We ran r2SCAN+rVV10//rev-vdW-DF2 on CH2CHCH* → CHCHCH* + H* on Al/Ni-terminated NiAl(110) (remark: not checked against measurements) and found that its ΔE of reaction with adsorbates at infinite separation is -0.08 eV.
We ran r2SCAN+rVV10 on the reaction O-H* + hexyne → O-(hexyne·H)* (hexyne = 3-hexyne) on amorphous TiO2 with 4.1 OH per nm² (1.46 nm² cell) (remark: not checked against measurements; one patch of a glass that a learned potential made) and found that its ΔE_rxn (separated reactants → adsorbed products) is -1.28 eV.